Calculated properties

Task: estimate the scalar-relativistic CCSD(T) result for an isolated Mo⁰–Re⁰ atom pair (lowest-energy spin-unrestricted solution found) (remark: unlike r2SCAN's).
Answer: difference between the numbers of majority- and minority-spin electrons at 0.8 Å 1